Computed values

clean tungsten (110) surface, reaction Al(iBu)3 → Al(iBu)2* + iBu* (Al(iBu)3 = triisobutylaluminium) at a full inhibitor layer of aniline (bound by aniline → C6H6N* + ½ H2; 2.7 per nm²), less one molecule per cell,, 1.48 nm² cell, gas at 10 Pa
functional: transition-state theory on r2SCAN+rVV10
remark: not checked against measurements; from a constrained structure, not a true saddle; with estimated vibrations
Arrhenius activation energy at 250 °C, relative to the adsorbed state: 0.43 eV
log10 of the pre-exponential factor for the reaction from the adsorbed state in s⁻¹ at 250 °C: 11.8
log10(k/s⁻¹) from the adsorbed state at 250 °C: 7.6
log10 of the back-reaction rate constant in s⁻¹ at 250 °C: 6.3
log10 of forward reaction events per site per second at 250 °C, disregarding the reverse reaction: 4.2

non-crystalline HfO2 with 6.7 surface OH groups per square nanometer, reaction [C6H5O3P]H* + Hf(NMe2)4 → [C6H5O3P]Hf(NMe2)3* + HNMe2 (Hf(NMe2)4 = tetrakis(dimethylamido)hafnium) at a full inhibitor layer of phenylphosphonic acid (bound by PhPO3H2 + OH* → PC6H5O3* + H* + H2O; 3.3 per nm²), 1.19 nm² cell, gas at 10 Pa
functional: transition-state theory on r2SCAN+rVV10
remark: not checked against measurements; from a constrained structure, not a true saddle; one patch of a glass that a learned potential made; the top may be a constrained point on the way into the layer; with estimated vibrations
Arrhenius activation energy at 250 °C, relative to the adsorbed state: 1.17 eV
log10 of the pre-exponential factor for the reaction from the adsorbed state in s⁻¹ at 250 °C: 9.8
log10(k/s⁻¹) from the adsorbed state at 250 °C: -1.4
log10 of the back-reaction rate constant in s⁻¹ at 250 °C: 7.9
log10 of the fraction of impinging molecules that react at 250 °C: -11.8